DFT results

## GaCu2BSe4 (I-4, No. 82)
DFT-PBEsol results
remark: doubtful
average electronic part of the relative permittivity: 10.64
static refractive index n(0) averaged over directions: 3.262